Relaxed structures from a DFT study of atomic H adsorbed on Rh(211) precovered with 5.6 O per nm²

They can include metastable forms and reference structures, such as a clean host or a free molecule. Learned potentials proposed many of the starting structures, and made any amorphous part.

A slab (HO6Rh72), relaxed in rev-vdW-DF2 with the first 36 atoms held:
79
Lattice="10.4379 0 0 -2.0876 10.227 0 0 0 22.5" pbc="T T F"
Rh 9.394 0.852 6
Rh 7.307 2.557 6
Rh 5.219 4.261 6
Rh 3.131 5.966 6
Rh 1.044 7.67 6
Rh -1.044 9.375 6
Rh 3.479 0 6.778
Rh 1.392 1.704 6.778
Rh -0.696 3.409 6.778
Rh 7.654 5.114 6.778
Rh 5.567 6.818 6.778
Rh 3.479 8.523 6.778
Rh 5.915 0.852 7.556
Rh 3.827 2.557 7.556
Rh 1.74 4.261 7.556
Rh -0.348 5.966 7.556
Rh 8.002 7.67 7.556
Rh 5.915 9.375 7.556
Rh 0 0 8.334
Rh 8.35 1.704 8.334
Rh 6.263 3.409 8.334
Rh 4.175 5.114 8.334
Rh 2.088 6.818 8.334
Rh 0 8.523 8.334
Rh 2.436 0.852 9.112
Rh 0.348 2.557 9.112
Rh 8.698 4.261 9.112
Rh 6.611 5.966 9.112
Rh 4.523 7.67 9.112
Rh 2.436 9.375 9.112
Rh 6.959 0 9.89
Rh 4.871 1.704 9.89
Rh 2.783 3.409 9.89
Rh 0.696 5.114 9.89
Rh -1.392 6.818 9.89
Rh 6.959 8.523 9.89
Rh 7.309 2.559 10.647
Rh 3.124 5.949 10.636
Rh 1.047 7.672 10.612
Rh -1.058 9.365 10.632
Rh 9.387 0.825 10.686
Rh 5.197 4.25 10.693
Rh 1.369 1.687 11.39
Rh 9.73 3.392 11.448
Rh 7.642 5.101 11.441
Rh 5.555 6.795 11.392
Rh 3.482 8.512 11.419
Rh 1.384 10.225 11.418
Rh 5.941 0.881 12.148
Rh 3.841 2.53 12.18
Rh 1.718 4.263 12.172
Rh -0.337 5.977 12.19
Rh 8.008 7.647 12.171
Rh 5.885 9.381 12.185
Rh 2.075 6.872 12.914
Rh 0.048 8.517 12.907
Rh 8.382 1.726 13.068
Rh 6.274 3.423 13.057
Rh 4.087 5.087 13.098
Rh 8.356 10.133 13.092
Rh 2.422 0.808 13.723
Rh 8.686 4.258 13.744
Rh 4.481 7.648 13.726
Rh 2.406 9.351 13.735
Rh 0.335 2.501 13.759
Rh 6.542 5.916 13.76
Rh 6.948 0.008 14.498
Rh 4.87 1.712 14.466
Rh 2.765 3.274 14.562
Rh 0.922 5.279 14.599
Rh -1.271 7.069 14.596
Rh 6.839 8.455 14.555
H 8.283 1.148 14.696
O 2.91 5.183 14.819
O -1.763 8.996 14.814
O 1.574 1.838 15.198
O -0.925 5.257 15.239
O 5.656 7.015 15.195
O 5.208 0.021 15.406

A slab (HO6Rh72), relaxed in rev-vdW-DF2 with the first 36 atoms held:
79
Lattice="10.4379 0 0 -2.0876 10.227 0 0 0 22.5" pbc="T T F"
Rh 9.394 0.852 6
Rh 7.307 2.557 6
Rh 5.219 4.261 6
Rh 3.131 5.966 6
Rh 1.044 7.67 6
Rh -1.044 9.375 6
Rh 3.479 0 6.778
Rh 1.392 1.704 6.778
Rh -0.696 3.409 6.778
Rh 7.654 5.114 6.778
Rh 5.567 6.818 6.778
Rh 3.479 8.523 6.778
Rh 5.915 0.852 7.556
Rh 3.827 2.557 7.556
Rh 1.74 4.261 7.556
Rh -0.348 5.966 7.556
Rh 8.002 7.67 7.556
Rh 5.915 9.375 7.556
Rh 0 0 8.334
Rh 8.35 1.704 8.334
Rh 6.263 3.409 8.334
Rh 4.175 5.114 8.334
Rh 2.088 6.818 8.334
Rh 0 8.523 8.334
Rh 2.436 0.852 9.112
Rh 0.348 2.557 9.112
Rh 8.698 4.261 9.112
Rh 6.611 5.966 9.112
Rh 4.523 7.67 9.112
Rh 2.436 9.375 9.112
Rh 6.959 0 9.89
Rh 4.871 1.704 9.89
Rh 2.783 3.409 9.89
Rh 0.696 5.114 9.89
Rh -1.392 6.818 9.89
Rh 6.959 8.523 9.89
Rh 9.381 0.84 10.64
Rh 5.228 4.262 10.626
Rh 3.12 5.954 10.638
Rh -1.035 9.375 10.627
Rh 7.302 2.53 10.691
Rh 1.042 7.649 10.682
Rh 1.384 1.707 11.426
Rh 9.725 3.389 11.394
Rh 7.643 5.092 11.448
Rh 5.564 6.822 11.425
Rh 3.461 8.504 11.388
Rh 1.378 10.212 11.435
Rh 5.871 0.851 12.189
Rh 3.827 2.59 12.162
Rh 1.743 4.245 12.165
Rh -0.381 5.98 12.184
Rh 8.005 7.704 12.164
Rh 5.918 9.358 12.172
Rh 0.07 0.011 12.946
Rh 4.25 5.13 12.943
Rh 6.217 3.405 13.031
Rh -0.014 8.519 13.019
Rh 8.364 1.597 13.113
Rh 2.101 6.728 13.081
Rh 2.4 0.841 13.739
Rh 0.336 2.544 13.747
Rh 6.577 5.98 13.745
Rh 4.497 7.656 13.741
Rh 2.364 9.306 13.737
Rh 8.664 4.228 13.77
H 7.451 2.924 14.208
Rh 4.843 1.726 14.472
Rh -1.388 6.863 14.469
Rh 2.857 3.686 14.612
Rh 0.552 5.11 14.554
Rh 7.028 8.793 14.619
Rh 4.697 10.201 14.576
O 2.403 5.621 14.819
O 8.636 0.474 14.852
O -0.538 3.623 15.217
O 3.563 8.714 15.194
O 3.1 1.873 15.319
O 7.306 6.989 15.323

A slab (HO6Rh72), relaxed in rev-vdW-DF2 with the first 36 atoms held:
79
Lattice="10.4379 0 0 -2.0876 10.227 0 0 0 22.5" pbc="T T F"
Rh 9.394 0.852 6
Rh 7.307 2.557 6
Rh 5.219 4.261 6
Rh 3.131 5.966 6
Rh 1.044 7.67 6
Rh -1.044 9.375 6
Rh 3.479 0 6.778
Rh 1.392 1.704 6.778
Rh -0.696 3.409 6.778
Rh 7.654 5.114 6.778
Rh 5.567 6.818 6.778
Rh 3.479 8.523 6.778
Rh 5.915 0.852 7.556
Rh 3.827 2.557 7.556
Rh 1.74 4.261 7.556
Rh -0.348 5.966 7.556
Rh 8.002 7.67 7.556
Rh 5.915 9.375 7.556
Rh 0 0 8.334
Rh 8.35 1.704 8.334
Rh 6.263 3.409 8.334
Rh 4.175 5.114 8.334
Rh 2.088 6.818 8.334
Rh 0 8.523 8.334
Rh 2.436 0.852 9.112
Rh 0.348 2.557 9.112
Rh 8.698 4.261 9.112
Rh 6.611 5.966 9.112
Rh 4.523 7.67 9.112
Rh 2.436 9.375 9.112
Rh 6.959 0 9.89
Rh 4.871 1.704 9.89
Rh 2.783 3.409 9.89
Rh 0.696 5.114 9.89
Rh -1.392 6.818 9.89
Rh 6.959 8.523 9.89
Rh 7.316 2.554 10.636
Rh 5.208 4.248 10.64
Rh 1.054 7.669 10.627
Rh -1.056 9.362 10.636
Rh 9.388 0.824 10.683
Rh 3.126 5.938 10.69
Rh 3.475 0.005 11.426
Rh 1.371 1.684 11.389
Rh 9.728 3.392 11.441
Rh 7.648 5.117 11.426
Rh 5.547 6.8 11.392
Rh 3.47 8.505 11.435
Rh 5.917 0.887 12.171
Rh 3.829 2.541 12.168
Rh 1.703 4.27 12.186
Rh -0.347 5.999 12.166
Rh 8.003 7.653 12.168
Rh 5.875 9.384 12.191
Rh 0.064 8.528 12.932
Rh 8.361 1.708 13.041
Rh 6.34 3.426 12.951
Rh 2.079 6.814 13.021
Rh 4.187 5.021 13.089
Rh -2.067 10.138 13.085
Rh 2.413 0.843 13.741
Rh 0.305 2.514 13.737
Rh 8.672 4.275 13.741
Rh 6.584 5.962 13.743
Rh 4.452 7.614 13.745
Rh 2.379 9.353 13.735
Rh 6.918 0.038 14.498
Rh 0.702 5.16 14.471
Rh 4.926 1.973 14.615
Rh 2.628 3.401 14.573
Rh -1.317 7.115 14.62
Rh 6.801 8.503 14.565
H 8.268 1.157 14.688
O 4.482 3.912 14.816
O -1.797 9.044 14.82
O 1.497 1.911 15.196
O 5.654 7.029 15.195
O 5.144 0.15 15.307
O -1.047 5.305 15.311

A slab (HO6Rh72), relaxed in rev-vdW-DF2 with the first 36 atoms held:
79
Lattice="10.4379 0 0 -2.0876 10.227 0 0 0 22.5" pbc="T T F"
Rh 9.394 0.852 6
Rh 7.307 2.557 6
Rh 5.219 4.261 6
Rh 3.131 5.966 6
Rh 1.044 7.67 6
Rh -1.044 9.375 6
Rh 3.479 0 6.778
Rh 1.392 1.704 6.778
Rh -0.696 3.409 6.778
Rh 7.654 5.114 6.778
Rh 5.567 6.818 6.778
Rh 3.479 8.523 6.778
Rh 5.915 0.852 7.556
Rh 3.827 2.557 7.556
Rh 1.74 4.261 7.556
Rh -0.348 5.966 7.556
Rh 8.002 7.67 7.556
Rh 5.915 9.375 7.556
Rh 0 0 8.334
Rh 8.35 1.704 8.334
Rh 6.263 3.409 8.334
Rh 4.175 5.114 8.334
Rh 2.088 6.818 8.334
Rh 0 8.523 8.334
Rh 2.436 0.852 9.112
Rh 0.348 2.557 9.112
Rh 8.698 4.261 9.112
Rh 6.611 5.966 9.112
Rh 4.523 7.67 9.112
Rh 2.436 9.375 9.112
Rh 6.959 0 9.89
Rh 4.871 1.704 9.89
Rh 2.783 3.409 9.89
Rh 0.696 5.114 9.89
Rh -1.392 6.818 9.89
Rh 6.959 8.523 9.89
Rh 7.302 2.541 10.632
Rh 5.214 4.261 10.62
Rh 3.116 5.95 10.629
Rh 9.37 0.839 10.68
Rh 1.037 7.649 10.685
Rh -1.044 9.367 10.653
Rh 1.388 1.685 11.411
Rh 9.722 3.378 11.413
Rh 7.654 5.112 11.412
Rh 5.548 6.815 11.418
Rh 3.458 8.502 11.393
Rh 1.385 10.208 11.445
Rh 5.9 0.852 12.175
Rh 3.844 2.554 12.18
Rh 1.735 4.238 12.18
Rh -0.365 5.98 12.164
Rh 8.026 7.691 12.165
Rh 5.927 9.363 12.186
Rh 6.264 3.462 12.916
Rh 4.212 5.095 12.924
Rh 2.081 6.742 13.043
Rh 0.02 0.033 13.055
Rh 8.294 1.734 13.124
Rh -0.002 8.519 13.069
Rh 2.445 0.817 13.745
Rh 0.339 2.539 13.689
Rh 8.676 4.247 13.723
Rh 6.545 5.932 13.731
Rh 4.514 7.647 13.719
Rh 2.399 9.298 13.759
Rh 9.009 6.796 14.546
Rh 6.98 8.533 14.488
Rh 5.101 1.868 14.597
Rh 2.836 3.559 14.565
Rh 0.654 5.101 14.594
Rh 4.826 10.099 14.56
H 7.784 10.09 14.675
O 7.09 1.777 14.828
O 2.525 5.518 14.779
O 3.648 8.651 15.196
O 3.258 1.795 15.261
O 9.363 5.004 15.422
O 7.173 6.835 15.398

A slab (HO6Rh72), relaxed in rev-vdW-DF2 with the first 36 atoms held:
79
Lattice="10.4379 0 0 -2.0876 10.227 0 0 0 22.5" pbc="T T F"
Rh 9.394 0.852 6
Rh 7.307 2.557 6
Rh 5.219 4.261 6
Rh 3.131 5.966 6
Rh 1.044 7.67 6
Rh -1.044 9.375 6
Rh 3.479 0 6.778
Rh 1.392 1.704 6.778
Rh -0.696 3.409 6.778
Rh 7.654 5.114 6.778
Rh 5.567 6.818 6.778
Rh 3.479 8.523 6.778
Rh 5.915 0.852 7.556
Rh 3.827 2.557 7.556
Rh 1.74 4.261 7.556
Rh -0.348 5.966 7.556
Rh 8.002 7.67 7.556
Rh 5.915 9.375 7.556
Rh 0 0 8.334
Rh 8.35 1.704 8.334
Rh 6.263 3.409 8.334
Rh 4.175 5.114 8.334
Rh 2.088 6.818 8.334
Rh 0 8.523 8.334
Rh 2.436 0.852 9.112
Rh 0.348 2.557 9.112
Rh 8.698 4.261 9.112
Rh 6.611 5.966 9.112
Rh 4.523 7.67 9.112
Rh 2.436 9.375 9.112
Rh 6.959 0 9.89
Rh 4.871 1.704 9.89
Rh 2.783 3.409 9.89
Rh 0.696 5.114 9.89
Rh -1.392 6.818 9.89
Rh 6.959 8.523 9.89
Rh 9.385 0.843 10.627
Rh 5.215 4.25 10.649
Rh 3.122 5.951 10.65
Rh 1.038 7.659 10.646
Rh -1.043 9.364 10.638
Rh 7.304 2.537 10.682
Rh 1.382 1.697 11.411
Rh 9.715 3.386 11.435
Rh 7.639 5.103 11.425
Rh 5.555 6.804 11.406
Rh 3.464 8.505 11.408
Rh 1.386 10.215 11.42
Rh 5.898 0.861 12.167
Rh 3.835 2.568 12.167
Rh 1.739 4.269 12.164
Rh -0.348 5.979 12.166
Rh 7.999 7.677 12.169
Rh 5.903 9.367 12.18
Rh -2.035 10.218 12.941
Rh -0.013 8.502 13.031
Rh 8.383 1.679 13.086
Rh 6.249 3.399 13.067
Rh 4.171 5.067 13.06
Rh 2.049 6.795 13.052
Rh 2.387 0.779 13.742
Rh 0.348 2.54 13.734
Rh 6.539 5.938 13.737
Rh 4.508 7.657 13.699
Rh 2.383 9.295 13.735
Rh 8.632 4.221 13.758
H 3.396 6.283 14.214
Rh 4.85 1.704 14.516
Rh 2.795 3.427 14.526
Rh 0.667 5.159 14.523
Rh -1.398 6.878 14.494
Rh 6.985 8.728 14.574
Rh 4.813 10.226 14.576
O 8.766 0.453 14.789
O 7.198 6.958 15.303
O 3.082 1.67 15.384
O 1.023 3.426 15.394
O 9.316 5.127 15.385
O 3.079 10.118 15.386

A slab (O6Rh72), relaxed in rev-vdW-DF2 with the first 36 atoms held:
78
Lattice="10.4379 0 0 -2.0876 10.227 0 0 0 22.5" pbc="T T F"
Rh 9.394 0.852 6
Rh 7.307 2.557 6
Rh 5.219 4.261 6
Rh 3.131 5.966 6
Rh 1.044 7.67 6
Rh -1.044 9.375 6
Rh 3.479 0 6.778
Rh 1.392 1.704 6.778
Rh -0.696 3.409 6.778
Rh 7.654 5.114 6.778
Rh 5.567 6.818 6.778
Rh 3.479 8.523 6.778
Rh 5.915 0.852 7.556
Rh 3.827 2.557 7.556
Rh 1.74 4.261 7.556
Rh -0.348 5.966 7.556
Rh 8.002 7.67 7.556
Rh 5.915 9.375 7.556
Rh 0 0 8.334
Rh 8.35 1.704 8.334
Rh 6.263 3.409 8.334
Rh 4.175 5.114 8.334
Rh 2.088 6.818 8.334
Rh 0 8.523 8.334
Rh 2.436 0.852 9.112
Rh 0.348 2.557 9.112
Rh 8.698 4.261 9.112
Rh 6.611 5.966 9.112
Rh 4.523 7.67 9.112
Rh 2.436 9.375 9.112
Rh 6.959 0 9.89
Rh 4.871 1.704 9.89
Rh 2.783 3.409 9.89
Rh 0.696 5.114 9.89
Rh -1.392 6.818 9.89
Rh 6.959 8.523 9.89
Rh 7.311 2.562 10.642
Rh 3.125 5.95 10.636
Rh 1.046 7.673 10.613
Rh -1.058 9.365 10.636
Rh 9.388 0.827 10.692
Rh 5.196 4.251 10.692
Rh 1.371 1.688 11.391
Rh 9.733 3.394 11.442
Rh 7.641 5.102 11.442
Rh 5.555 6.794 11.391
Rh 3.478 8.514 11.419
Rh 1.384 10.224 11.419
Rh 5.94 0.883 12.143
Rh 3.838 2.529 12.18
Rh 1.717 4.263 12.174
Rh -0.337 5.979 12.191
Rh 8.009 7.648 12.174
Rh 5.885 9.38 12.18
Rh 2.075 6.874 12.915
Rh 0.057 8.521 12.915
Rh 8.358 1.717 13.051
Rh 6.273 3.419 13.051
Rh 4.085 5.089 13.1
Rh 8.344 10.134 13.1
Rh 2.418 0.807 13.722
Rh 8.679 4.238 13.74
Rh 4.482 7.644 13.722
Rh 2.43 9.369 13.738
Rh 0.309 2.481 13.76
Rh 6.544 5.913 13.76
Rh 6.978 0.012 14.464
Rh 4.878 1.726 14.464
Rh 2.755 3.272 14.559
Rh 0.915 5.276 14.593
Rh -1.276 7.065 14.593
Rh 6.831 8.467 14.559
O 2.901 5.182 14.816
O -1.765 8.992 14.816
O 1.565 1.838 15.194
O -0.934 5.248 15.229
O 5.663 7.014 15.194
O 5.27 0.063 15.414
